First-principles data

AgZn₂InTe₄ (I-42m), point defect Pb(In), 1 in 4; r²SCAN; cell length a: 6.333 Å; lattice parameter c: 12.65 Å; mean dopant–neighbour distance over the 4 closest atoms: 2.990 Å; per-atom volume change ΔV/V_0: 1.328 %
ordered Cd₀.₁₂₅Zn₀.₈₇₅Se₀.₁₂₅Te₀.₈₇₅ (Pm), point defect Znᵢ⁰, 32-atom cell, from the pure elements; PBEsol+D3(BJ) (remark: doubtful: it includes the strain energy of another functional's geometry); formation energy E_f: 1.97 eV
LaCuNiGe₂ (I-4m2); PET-OMat-S (machine-learned potential) (remark: without LO-TO splitting); highest optical phonon frequency at Γ: 224 cm^-1
LiGaSi₂O₆ (C2/c), point defect Sb(Si), 1 in 8; r²SCAN+D3(BJ); total spin moment m_s of the cell: 1 μ_B; largest local magnetic moment (spin contribution): 0.238 μ_B
Ti (P6/mmm), (10-11) surface, 20.5 Å film; PBEsol; DOS within ~0.2 eV of E_F: 1.205 states/eV per atom
ordered Mg₀.₅Zn₀.₅O (P3m1), point defect Sn(Zn), 1 in 9; LDA (remark: doubtful: it includes the strain energy of another functional's geometry); energy of substitution: 1.77 eV
Sr2CaCu2 (P4/mbm), neutral Ca vacancy, 30-atom cell; SG4; DOS within ~0.4 eV of E_F: 0.651 states/eV per atom
Pb2Ta2O7 (C2/m); PBEsol; calculated E_gap: 2.84 eV
zinc metasilicate (R3m), point defect Ga(Zn), 1 in 7; r²SCAN; total spin moment m_s of the cell: 1 μ_B; largest local magnetic moment (spin contribution): 0.047 μ_B
ordered InSe₀.₇₅S₀.₂₅, point defect Sb(Se) (site 3 of 3) in a sheet, 1 in 12; r²SCAN; total spin moment m_s of the cell: 1 μ_B; largest local magnetic moment (spin contribution): 0.283 μ_B
LiBi₃O₄At₂ (Amm2), (110) surface, 7.9 Å film; HISS (remark: doubtful: it includes the strain energy of another functional's geometry); E_surf: 0.43 J m-2
tellurium tetrabromide (C2/c); r²SCAN+D3(BJ); cell length a: 12.56 Å; unit-cell parameter b: 7.871 Å; lattice parameter c: 6.882 Å